Crystal, Space group, Case, Method, Remark, Net spin on all the Hf atoms [electrons], Net spin on all the O atoms [electrons], Net spin on all the Sc atoms [electrons], Net spin on all the Ti atoms [electrons]
monoclinic HfO₂, P2₁/c, "substitutional titanium on the hafnium site next to substitutional scandium on the hafnium site, 0 charge state, S = 1/2, symmetry close to C1", r²SCAN on HSE06 geometries, "a lower, rearranged state exists", -0.04, 1.05, -0.01, 0.00